## cubic Ru₃Ta in Pm3̄m, #221, neutral ruthenium-site vacancy, cell size N_atoms = 32
DFT (r2SCAN) results
density of states within about 0.4 eV of the Fermi energy: 1.042 states/eV per atom

## Cd4TeSe2S in P-42m
DFT-PBEsol results
volume: 28.5 Å3/atom